DFT results

formula & case & method & remark & segregation energy from a substitutional site in bulk Ru (negative if bound) [eV] \\
\hline
Pt at the coincidence interface between Ru(0001) and β-Si3N4(0001) & solute on an Ru site 0.9 Å from the interface, one per 1.58 nm², 25:3 cell match, 30° rotation, Si3N4 strain 2.6% and 2.6% & r²SCAN & not checked against measurements; an idealized interface, with no sites tried inside the Si3N4 & -0.03 \\